Crystal & Space group & Method & net magnetization [μB/atom] \\
\hline
Ba3CdCo2O6 & Pnma & r2SCAN+U & 0.00 \\
Ga$_3$OCl$_5$ & P2$_1$/c & r2SCAN+rVV10 & 0.00 \\